Q: What does r2SCAN+rVV10 give for a free-standing (100) slab of tetragonal (P42/nmc) Hf₀.₅Zr₀.₅O₂ with 8 cation layers (indexed on a 3.6 × 3.6 × 5.2 Å cell, Hf and Zr in alternate planes, with 1 H2O taken up on each face per 37 Å² cell) (remark: the same calculation in HSE06 missed its lab check; it may have no barrier to the lower form; sensitive to the arrangement of H; only metastable; the k-mesh can miss a band edge)?
A: The ionisation potential from the bulk valence band maximum averaged over the two faces is 6.79 eV.